DFT results

- monoclinic HfO2 (P21/c), La on Hf's site next to interstitial Cu, charge -1, spin 1/2, about C1 symmetry, nucleus: Hf with 7 O at 2.10 to 2.26 Å and 1 Cu at 2.69 Å, 2.69 Å from the atom with the most spin: HSE06 (remark: hardly checked against measurements for such a metal; this charge is never the stable one; the orbital term is left out, and may be large; the isotropic part lacks core polarization) ¹⁷⁷Hf HFC principal value A_ii (lowest in magnitude) -3.69 MHz, ¹⁷⁷Hf HFC principal value A_ii (second largest in magnitude) -6.22 MHz, largest-magnitude principal value of the ¹⁷⁷Hf hyperfine tensor 6.72 MHz
- bare Pt(111) surface, ordered monolayer of the phosphonic acid C11H25O3P (R-PO(OH)2 → RPO3H* + ½ H2, R = undecyl), packing density 3.75 molecules/nm², 1 per supercell: BEEF-vdW on rev-vdW-DF2 geometries (remark: not checked against measurements) SAM formation energy per molecule vs the unfunctionalized surface and gas-phase precursor (negative if exothermic) -1.00 eV, work function of the bare surface 5.92 eV